zinc-blende indium phosphide, O_P–O_P, orthorhombic C_2v center, charge q = 0 / HSE06 at r2SCAN's lattice / average O–In bond length (3 bonds) for the second of the defect's two O atoms (64-site supercell, single k-point) 2.214 angstrom / ⟨d(O–In)⟩ over 3 In neighbors of one of the two O in the defect (64-site cell, single k-point) 2.204 angstrom